Q: What does r2SCAN+rVV10 give for the reaction Si-H* + Si3H8 → Si-SiH(SiH3)2* + H2 on H-terminated Si(100)-(2×1), one H per surface dimer atom (cell footprint 1.18 nm²) (remark: this method missed its lab check on barriers)?
A: The ETS − EIS, with the adsorbed state as initial state (IS) is 2.36 eV and the apparent activation energy relative to the separated reactants is 1.93 eV.

Q: What does ωB97M-V//r2SCAN+rVV10 give for the reaction O-SiMe3* + WF6 → O-WF5* + SiMe3F (inhibitor's displacement; following O-H* + SiMe3(NMe2) → O-SiMe3* + HNMe2; the grafted Si is bonded to one O of the surface) on α-cristobalite SiO₂(101) surface with a single-silanol density of 4.9 nm⁻² (cell cross-section 1.63 nm² parallel to the surface) (remark: not checked against measurements; a higher saddle may lie on the way)?
A: The surface reaction barrier from the adsorbed reactant, E_act is 1.64 eV, the TS energy vs. separated reactants is 1.24 eV, the reverse reaction barrier relative to the adsorbed product state is 1.99 eV and the overall reaction barrier, maximum energy rise from any state to a subsequent state, including product desorption is 1.64 eV.

Q: What does r2SCAN+rVV10 give for the ligand transfer F* + BCl3 → Cl* + BFCl2, which hands Cl to a top Hf atom (originally bonded to 5 F and 3 O; already with 1 Cl in place of as many F) on fluorinated m-HfO₂(1̄11) with 18.3 F/nm² (simulation cell with a 1.31 nm² cross-section parallel to the surface) (remark: this method missed its lab check on barriers; a lower path may exist; a surface atom is also pulled from its site; the starting surface has a lower form; the surface is metastable, as it has a lower form)?
A: The forward activation barrier starting from the adsorbed reactant is 1.01 eV, the ETS relative to the separated reactants is 0.58 eV, the activation energy of the reverse reaction, measured from the adsorbed products is 0.87 eV and the overall activation energy with desorption included, taken as the largest climb from any state to a later one is 1.01 eV.

Task: estimate the HSE06-D3(BJ)//r2SCAN+rVV10 result for the reaction C3H7Cl2OSi* + H2 → C3H8Cl2OSi + H* at a full inhibitor layer of trichloro(propyl)silane (bound by Si(nPr)Cl3 + H* → SiC3H7Cl2* + HCl; 2.7 per nm²) on a-Al₂O₃ with a surface OH coverage of 7.2 per nm² (cell footprint 1.11 nm²) (remark: r2SCAN+rVV10 missed its lab check on layers' densities and losses; one patch of a glass that a learned potential made; the slab has a lower form).
Answer: ETS − EIS, with the adsorbed state as initial state (IS) 2.17 eV, apparent activation energy relative to the separated reactants 2.04 eV, reaction energy to the adsorbed products, relative to the separated reactants 1.99 eV, overall reaction energy, separated reactants to separated products 2.46 eV and energy of desorption of the volatile product 0.47 eV

Q: What does r2SCAN+rVV10 give for the ligand transfer F* + SiCl4 → Cl* + SiFCl3, which hands Cl to a top Sn atom (originally bonded to 6 F) on (001) SnF₄ surface (simulation cell with a 1.65 nm² cross-section parallel to the surface) (remark: this method missed its lab check on barriers)?
A: The forward activation barrier starting from the adsorbed reactant is 1.01 eV, the ETS relative to the separated reactants is 0.65 eV, the activation energy of the reverse reaction, measured from the adsorbed products is 1.91 eV and the overall activation energy with desorption included, taken as the largest climb from any state to a later one is 1.01 eV.

Task: estimate the rev-vdW-DF2//r2SCAN+rVV10 result for the reaction SiMe3(NMe2) → SiMe3* + NMe2* (SiMe3(NMe2) = (dimethylamino)trimethylsilane) on amorphous Ta2O5 with 4.7 OH per nm² (1.27 nm² cell) (remark: r2SCAN+rVV10 missed its lab check on barriers; one patch of a glass that a learned potential made; the slab has a lower form).
Answer: ETS − EIS, with the adsorbed state as initial state (IS) 0.75 eV and apparent activation energy relative to the separated reactants -0.33 eV

Task: estimate the r2SCAN+rVV10 result for the reaction N2(g) → N2* (addition to dangling bonds; one N atom bonds to each site) at two neighbouring atoms of a step's edge (bare C and bare C) on otherwise H-covered 4H-SiC(0001) with bilayer steps (2.62 nm² cell) (remark: this method missed its lab check on barriers; a spin crossing wasn't calculated; its electronic state is in doubt).
Answer: surface reaction barrier from the adsorbed reactant, E_act 1.07 eV, TS energy vs. separated reactants 0.95 eV, ΔE‡_rev (referenced to an intermediate) 0.69 eV and maximum uphill energy along the reaction pathway, from any state to any later one 1.07 eV

Task: estimate the r2SCAN+rVV10 result for the etch step *MoOF3 + *F → MoOF4(g) (the Mo is an adatom, and takes F from the terrace) on Mo(110) with 8.0 F per nm² on its terrace (1.12 nm² cell) (remark: not checked against measurements; a higher saddle may lie on the way; the reference surface isn't in its lowest form).
Answer: activation energy 0.80 eV, activation energy of the reverse reaction, measured from the adsorbed products 0.42 eV and overall activation energy with desorption included, taken as the largest climb from any state to a later one 4.11 eV

Q: What does r2SCAN+rVV10 give for the reaction H* + H* → H2(g) (recombinative desorption) at neighbouring atoms of two dimers in one row (Ge-H and Ge-H) on 2×1 H/Ge(001) surface with one C atom dimerized with the first atom (cell cross-section 2.56 nm² parallel to the surface) (remark: this method missed its lab check on barriers)?
A: The activation energy is 1.67 eV and the reverse reaction barrier relative to the adsorbed product state is 0.13 eV.

Q: What does HSE06-D3(BJ)//r2SCAN+rVV10 give for the etch step (*Si)GeCl3 + HCl(g) → *SiH + GeCl4(g) (HCl breaking the last Ge-Si back bond; once the site has reacted with 2 Cl2) on Si0.5Ge0.5(100)-(2×1), with one Cl on each dimer atom (at a site where one Ge atom starts bonded to Cl at 2.17, Cl at 2.17, Cl at 2.17, Si at 2.52 Å, 1.22 nm² cell) (remark: r2SCAN+rVV10 missed its lab check on barriers; a barrierless path may exist; a higher saddle may lie on the way; includes the strain of a crowded layer; one random arrangement of the alloy; the saddle covers only a later part of the step)?
A: The forward activation barrier starting from the adsorbed reactant is 0.76 eV, the ETS relative to the separated reactants is 0.54 eV and the overall activation energy with desorption included, taken as the largest climb from any state to a later one is 0.76 eV.

Task: estimate the ωB97M-V//r2SCAN+rVV10 result for the ligand transfer F* + SiCl4 → Cl* + SiFCl3, which hands Cl to a top Hf atom (originally bonded to 6 F) on HfF4(100) (1.52 nm² cell) (remark: r2SCAN+rVV10 missed its lab check on barriers).
Answer: forward activation barrier starting from the adsorbed reactant 0.86 eV, ETS relative to the separated reactants 0.24 eV, activation energy of the reverse reaction, measured from the adsorbed products 0.98 eV and overall activation energy with desorption included, taken as the largest climb from any state to a later one 0.86 eV

Q: What does rev-vdW-DF2//r2SCAN+rVV10 give for the reaction Hf(OtBu)4 → C16H35HfO4* + H* (by C-H scission; Hf(OtBu)4 = tetrakis(tert-butoxo)hafnium) on bare Ru(0001) (1.57 nm² cell) (remark: r2SCAN+rVV10 missed its lab check on barriers)?
A: The ETS − EIS, with the adsorbed state as initial state (IS) is 0.55 eV and the apparent activation energy relative to the separated reactants is -1.55 eV.